Formula, System, Functional, Remark, Result
a-InGaZnO (In:Ga:Zn = 5:1:6), "O atom (bonded to 2 In and 2 Zn; 3.08 Å from the defect) at interstitial H (charge +1; as a hydroxyl; nearest metals Zn at 2.2 Å, Zn at 2.5 Å, In at 2.6 Å, In at 2.7 Å and Ga at 2.9 Å)", DFT-r2SCAN, such values missed their lab check; a learned potential made the glass, electric quadrupole coupling constant C_Q of the O-17 nucleus 3.49 MHz; quadrupolar asymmetry 0.07
aqueous oxidation of the Si-Si bond of SiH(OH)-SiH2 in the ring SiH(OH)(SiH2)3 (a cluster model of amorphous silicon) by HO2⁻, "3 extra explicit H2O, [etchant] = 1 M, multistep oxidation pathway", ωB97M-V/SMD//B3LYP-D4, this method missed its lab check; the change with temperature is unreliable, Gibbs free energy of activation ΔG‡ at 80 °C for the greatest climb from the reactants or any previously reached minimum 21.2 kJ/mol; log10(k_Eyring/s⁻¹) per bond at 80 °C with 1 mol/L etchant 9.7
CsCl-type PdIn, -, LAK, not checked against measurements, ballistic conductance per unit area across the (001) plane 0.823 ×10¹⁵ S/m²; ballistic conductance per unit area across the (110) plane 0.810 ×10¹⁵ S/m²; ballistic conductance per unit area across the (111) plane 0.843 ×10¹⁵ S/m²; direction-averaged specific Sharvin conductance 0.823 ×10¹⁵ S/m²
am-SiO2 with a surface OH concentration of 4.1 per nm², "Hf atom (in a molecule with no bond to the surface; bonded to 3 N and 5 C) of intact adsorbed HfCp(NMe2)3, surface coverage 0.69 nm⁻²", r2SCAN ΔSCF on r2SCAN+rVV10 geometries, "its lab check passed, but had no case like this; one small patch, and a learned potential made the glass; the surface is metastable, as it has a lower form; its calibration, in a metal, may not carry over; at best metastable, as a reacted form is lower; less sure for a transition metal in a compound", Hf 4f7/2 XPS binding energy referred to the vacuum level of the surface before adsorption and calibrated to a single measured peak 21.34 eV
the gas-phase dissociative ionization e⁻ + PdMe → Pd + CH3⁺ + 2 e⁻, -, ωB97M-V//ωB97X-D3(BJ), not checked against measurements, "Eth (thermochemical, 0 K) 11.40 eV"
isolated neutral Mg–Sn atom pair, "lowest electronic state found, head-on collision, vs. center-of-mass energy", scalar-relativistic PBE0, not checked against measurements, minimum interatomic separation R_min in a collision at 1 eV 2.093 angstrom; minimum interatomic separation R_min in a collision at 3 eV 1.916 angstrom; minimum interatomic separation R_min in a collision at 10 eV 1.621 angstrom; minimum interatomic separation R_min in a collision at 30 eV 1.310 angstrom; minimum interatomic separation R_min in a collision at 100 eV 1.010 angstrom; minimum interatomic separation R_min in a collision at 300 eV 0.770 angstrom
B1/fcc heterointerface with TiC(001) ∥ Rh(111), "bottom-up sequence, lattice matching 10:15 (surface cells), largest strain 1%, in-plane rotation of close-packed rows 4° per successive crystal", r2SCAN + Landauer transport, this method missed its lab check on sharp joins of pure metals; an idealized interface; it has moments that may be an artifact, resistance-area product 3.50 fΩ m²; average interface reflection coefficient for electrons coming from the TiC below 38.9 %; average probability that an electron coming from the upper Rh is reflected 91.6 %; Landauer conductance per unit cross-sectional area 0.1863 ×10¹⁵ S/m²
fcc Cu (bottom) / fcc Rh (top) interface on (001) planes, "bottom-up sequence, lattice matching 10:9 (surface cells), largest strain 0.4%, in-plane rotation of close-packed rows 18° per successive crystal", DFT-r2SCAN, an idealized interface, interplanar spacing across the interface between the lower Cu and upper Rh crystals 2.09 angstrom; shortest distance from Cu atoms in the lower slab to Rh atoms in the upper slab 2.42 angstrom